{"formula": "interstitial O near the interface of HfO2/SiO2 on Si(110)", "case": "7.1 Å into the Si from interface 1, the upper (110) face of Si against SiO2, bonded to 2 Si at charge 0", "xc": "DFT (r2SCAN)", "remark": "one site in one model; shallow levels aren't counted", "charge state stable for all Fermi levels in the Si band gap [e]": 0.00}